Computed values

r²SCAN+rVV10 gives the (010) 180° domain wall in orthorhombic Pca21 ZrO<sub>2</sub> (wall locally of Pbca type (tetragonal component reversed, polar layers in register), lattice strain 0% along a and -3% along b, transverse to the polar axis) a mean bond length of Zr at the moving wall's transition state of 2.186 Å.